First-principles data

Within r2SCAN, chalcopyrite BeSnAs2 (calculated at 600 K) is found to have a frequency below which heat is carried in 100 nm grains (50%) of 67 cm-1 and a frequency below which heat is carried in 100 nm grains (90%) of 160 cm-1.